Calculated properties

crystal, symmetry, system, theory, result
TiZr₂HfO₈, I4̄2m, "uniaxially strained by +3% along [100], zero transverse strain", SevenNet-l3i5+D3(BJ) (machine-learned potential), "energy relative to the unstrained cell 10.65 meV/atom; uniaxial stress, positive in tension 9.988 GPa"
Zr₄HfO₁₀, I4/m, ε_biax = +0.75% in the (001) plane, PET-OMat-S+D3(BJ) (machine-learned potential), "energy relative to the unstrained cell 2.243 meV/atom; mean in-plane stress, positive in tension 4.337 GPa"
Ti₂HfSe₆, -, "2D form, in-plane uniaxial ε = +2.4%, ⊥ shortest lattice translation, other dimensions kept constant", PET-OMat-S (machine-learned potential), "energy relative to the unstrained cell 4.027 meV/atom; uniaxial stress, positive in tension 1.376 N/m"
ferroelectric TaLiO₃, R3c, ε_biax = +2.4% in the (0001) plane, SevenNet-l3i5+D3(BJ) (machine-learned potential), "energy relative to the unstrained cell 8.325 meV/atom; mean in-plane stress, positive in tension 5.102 GPa"
TaAlLi₄O₆, Amm2, ε_biax = -3% in the (100) plane, PET-MAD-S 1.6 (machine-learned potential), "energy relative to the unstrained cell 8.879 meV/atom; mean in-plane stress, positive in tension -4.754 GPa"
Cs₆OCl₄, R3̄c, uniaxial strain ∥ [112̄0]: +0.8%, PET-OMAD-S (machine-learned potential), "energy relative to the unstrained cell 0.119 meV/atom; uniaxial stress, positive in tension 0.126 GPa"
half-Heusler HfNiSn, F-43m, -4.5% uniaxial strain along [111], LDA, "energy relative to the unstrained cell 25.53 meV/atom; uniaxial stress, positive in tension -9.932 GPa"
RuZrSr₂O₆, I4/m, ε_biax = +4.5% in the (001) plane, MACE-MPA-0 (machine-learned potential), "energy relative to the unstrained cell 41.74 meV/atom; mean in-plane stress, positive in tension 10.52 GPa"
InGa2AlSb4, Pmm2, -1.5% biaxial strain in the (100) plane, PBEsol, "energy relative to the unstrained cell 4.533 meV/atom; mean in-plane stress, positive in tension -1.576 GPa"
Zn₂Mg₃O₅, R3̄m, "uniaxially strained by +3% along [0001], zero transverse strain", SevenNet-l3i5 (machine-learned potential), "energy relative to the unstrained cell 7.702 meV/atom; uniaxial stress, positive in tension 8.366 GPa"
WMoS3Te, P3m1, "+3% biaxial strain in the (0001) plane, other dimensions held", PBE+D3(BJ), "energy relative to the unstrained cell 25.38 meV/atom; mean in-plane stress, positive in tension 6.917 GPa"
Ga₂InAsSb₂, P3m1, "[0001], [11̄00] shear strain component = +2.25%", MACE-MPA-0 (machine-learned potential), energy relative to the unstrained cell 0.934 meV/atom; shear stress 0.445 GPa
Sr2HfTiO6, Fm-3m, -3.6% uniaxial strain along [001], SevenNet-0+D3(BJ) (machine-learned potential), "energy relative to the unstrained cell 16.95 meV/atom; uniaxial stress, positive in tension -12.24 GPa"
ZrHfO₄, P4̄m2, ε_biax = +0.8% in the (110) plane, PBEsol, "energy relative to the unstrained cell 1.621 meV/atom; mean in-plane stress, positive in tension 3.312 GPa"
Sc5In2N7, I4/mmm, +2% biaxial strain in the (110) plane, MACE-MPA-0 (machine-learned potential), "energy relative to the unstrained cell 10.02 meV/atom; mean in-plane stress, positive in tension 6.402 GPa"
Sn₃Ge₅, Pm, "[100], [010] shear strain component = +4.5%", PBE, energy relative to the unstrained cell 5.504 meV/atom; shear stress 1.401 GPa